Simulation summary

With DFT-r2SCAN, we obtain for Bi2O3 (Pa-3) a shear modulus G of 17 GPa and a tensile modulus of 44 GPa. Measurements on Bi2O3 (β (tetragonal)) find a Young's modulus of 90 GPa (490 nm film on fused quartz, (021) oriented, nanoindentation).
Calculations on Cu3Ge (P63cm) with DFT-r2SCAN yield a shear modulus G of 44 GPa and a tensile modulus of 119 GPa.
Calculations on Ca2Cu3Zn8Al6 (No. 166) with DFT-PBEsol yield a shear modulus G of 56 GPa and a tensile modulus of 139 GPa.
Calculations on TiNbB4 (No. 191) with DFT-r2SCAN yield a shear modulus G of 248 GPa and a tensile modulus of 573 GPa.
Calculations on LaRhSn (No. 189) with DFT-r2SCAN yield a shear modulus G of 33 GPa and a tensile modulus of 90 GPa.
Calculations on MgSc4N4 (No. 139) with DFT-r2SCAN yield a shear modulus G of 131 GPa and a tensile modulus of 309 GPa.
Calculations on Ag2CdGeSe4 (No. 82) with DFT-r2SCAN yield a shear modulus G of 13 GPa and a tensile modulus of 35 GPa.
Calculations on ordered CdSiAs0.5P1.5 (No. 5) with DFT-r2SCAN yield a shear modulus G of 40 GPa and a tensile modulus of 104 GPa.
With r2SCAN+U, we obtain for KCoO2 (No. 166) (spin-paired calculation) a shear modulus G of 93.3 GPa and a tensile modulus of 231 GPa.
With DFT-PBEsol, we obtain for CuIrTe2 (No. 164) a shear modulus G of 40 GPa and a tensile modulus of 108 GPa.
Calculations on Cu3HfTa3O11 (No. 9) with r2SCAN+U yield a shear modulus G of 42 GPa and a tensile modulus of 118 GPa.
With DFT-r2SCAN, we obtain for KTaWSi4N8 (No. 25) a shear modulus G of 61 GPa and a tensile modulus of 159 GPa.
With DFT-r2SCAN, we obtain for SnIBr (No. 62) a shear modulus G of 6 GPa and a tensile modulus of 15 GPa.
Calculations on PdAuAl2 (No. 225) with DFT-r2SCAN yield a shear modulus G of 41 GPa and a tensile modulus of 115 GPa.
With r2SCAN+rVV10, we obtain for PbSn2GeTe4 (No. 8) a shear modulus G of 22 GPa and a tensile modulus of 55 GPa.
With DFT-r2SCAN, we obtain for LaNdZr2O7 (Imma) a shear modulus G of 92 GPa and a tensile modulus of 234 GPa.